crystal	system	functional	remark	BE(Ti 2p3/2) relative to the Fermi edge with single-line experimental calibration [eV]
TiN(100) (clean surface)	surface Ti atom (bonded to 5 N, and to Cl of the adsorbate; 0.1 Å above the adsorbate-free surface's top heavy atom) beside reacted HCl (split into Cl (on Ti) and H (on Ti)), coverage = 0.86/nm2	r2SCAN ΔSCF on r2SCAN+rVV10 geometries	its lab check passed, but had no case like this; its calibration, in a metal, may not carry over; other products may be lower	455.31
bare, unpassivated (001) surface of the C54 polymorph of TiSi<sub>2</sub>	surface Ti atom (bonded to 2 H and 8 Si; level with the adsorbate-free surface's top heavy atom) beside intact adsorbed H2, coverage = 0.64/nm2	RPBE ΔSCF on r2SCAN+rVV10 geometries	its lab check passed, but had no case like this; the thin slab distorts; the surface is metastable, as it has a lower form; its calibration, in a metal, may not carry over	453.74